First-principles data

Calculations on FeNiLi2 (P4mm) with DFT-r2SCAN (remark: doubtful: it includes the strain energy of another functional's geometry) yield an E_f of 0.15 eV atom⁻¹.
Calculations on Cd3PbSe2Te2 (Fmm2, #42) with DFT-PBEsol yield an E_f of -0.38 eV atom⁻¹.
Calculations on Hg3SnTe3S (Cm) with SCAN (remark: doubtful: it includes the strain energy of another functional's geometry) yield an E_f of -0.10 eV atom⁻¹.
Calculations on Al2B5N8Sc (P3m1, #156) with rVV10 yield an E_f of -0.47 eV atom⁻¹.
With MACE-MPA-0 (machine-learned potential), we obtain for Cd3Mn2Zr (P4/mmm, #123) (remark: doubtful: it relaxed to a cell whose proportions differ from the given one's by over 8%) an E_f of 0.13 eV atom⁻¹.
Calculations on FeNiSb (P-62m, #189) with DFT-HSE06 (remark: not the ground state; doubtful: it includes the strain energy of another functional's geometry) yield an E_f of -0.02 eV atom⁻¹.
With PET-OMat-S+D3(BJ) (machine-learned potential), we obtain for AuCuK2Te2 (C2/m, #12) an E_f of -0.53 eV atom⁻¹.
With PET-MAD-S 1.6 (machine-learned potential), we obtain for AlIn2N4Y (I4/mmm, #139) an E_f of -0.69 eV atom⁻¹.